Simulation summary

1. atomic oxygen on the Al monolayer supported on Re/Hf(0001) at a strain of -2.5%: PET-MAD (a learned potential) O adsorption energy at 1/4 ML -5.52 eV, O adsorption energy from 1/4 to 1/2 ML -5.34 eV, O adsorption energy from 1/2 to 1 ML -6.01 eV, upright O vibration at 1/4 ML 461 cm⁻¹
2. (101̄3) GB in Ru with interstitial C at site 2 and S substituting for Ru at the compressed site: r²SCAN (our DFT code, relaxing) segregation energy per defect -0.539 eV, excess volume 0.943 Å, specific resistance 0.7738 fΩ m²
3. Ge jump along Si(0)–C–CH₂ with C substituted for Si(I) and CH₂ for O at the SiO₂/Si(110) interface (model A, entry 46, r(Si–Si) = 2.36 Å, θ(Si–O–Si) = 146°, strain ε = +1.4%): HSE06 energy change in the hop 0.372 eV, migration barrier 1.81 eV
4. silicon atom jump along the Si⁰–Si¹⁺–O pathway at the Si(110)–SiO₂ interface strained by +3.2% (entry 47 of model C, with Si–Si length 2.35 Å and Si–O–Si bond angle 141°): r²SCAN (CP2K, on a learned potential's structure) formation energy relative to the atom in crystalline Si 4.40 eV, energy change in the hop -2.08 eV
5. P for Si in plane 3 (site 1, with 4 Si as neighbours) at a contact of amorphous Pt0.50Si0.50 on Si, sample 3: r2SCAN volume added by the dopant -1.63 Å³, energy left once the dopant is taken out 0.00042 eV, volume change left once the dopant is taken out, in size 0.010 Å³
6. O hopping along O-Ge(for Si⁴⁺)-O in amorphous SiO2, model E (around 31: Si-O-Si 120° and 120°): PET-MAD (a learned potential) energy change in the hop 0.193 eV, migration barrier 1.75 eV
7. Si hopping along Si¹⁺-O-Sn(for Si⁴⁺) at a Si(110)/SiO2 interface, model A (across 8: Si-O-Si 135°) at -0.1% strain: PET-MAD (a learned potential) formation energy relative to the atom in crystalline Si -2.78 eV, energy change in the hop 4.08 eV
8. B for Ge in the film (site 4, with 4 Ti and 3 Si as neighbours) at a contact of amorphous Ti0.33(Si,Ge)0.67 on Si0.5Ge0.5, sample 2: PET-MAD (a learned potential, unrelaxed) segregation energy from the bulk -0.202 eV
9. a Σ5(310) grain boundary in Ir with Si for its tight atom: PET-MAD (a learned potential) segregation energy per defect -0.128 eV, excess volume 0.895 Å
10. O/Rh(111) at +3% strain: r²SCAN (our DFT code, four layers) O adsorption energy at 1/4 ML -2.25 eV, O adsorption energy from 1/4 to 1/2 ML -1.83 eV, O adsorption energy from 1/2 to 1 ML -1.34 eV, change in work function at 1/4 ML 0.37 eV, upright O vibration at 1/4 ML 417 cm⁻¹
11. surface oxygen on a monolayer Rh film on Ir(111) after 1000 × 10⁻⁶ Torr·s of O₂ at 400 K: kinetic Monte Carlo on PET-MAD (a learned potential) oxygen coverage 0.75 ML
12. (213̄0) grain boundary in Ru (structure 2) with a vacancy at the tight site: LDA (CP2K, on a learned potential's structure) specific resistance 1.309 fΩ m²
13. Σ17(223) boundary in copper with one Si atom inserted in cavity 1 and another in cavity 2: PET-MAD (a learned potential, grain ang: 20, relaxed ang: 15) segregation energy per defect -0.0215 eV, boundary energy 0.674 J/m², excess volume 1.01 Å
14. Σ11(113) coincidence-site-lattice boundary in copper hosting carbon in interstitial cavity 1 (cell size ×4): LDA (SIESTA, unrelaxed, basis: double-ζ polarised) specific resistance 0.3345 fΩ m²
15. oxygen diffusion step along Si³⁺-AlH-Ge, with AlH in place of the bridging oxygen and germanium in place of the other Si³⁺, at the model D interface between (110) silicon and SiO₂ (crossing 13, Si-O-Si bond angle of 137°): HSE06 formation energy relative to the atom in crystalline Si -2.14 eV, energy change in the hop 1.61 eV
16. surface oxygen on a monolayer Pt film on Ir(111) after 3 × 10⁻⁶ Torr·s of O₂ at 350 K: r²SCAN (VASP) adsorption energy of the last O atoms -0.727 eV, mean O adsorption energy -0.66 eV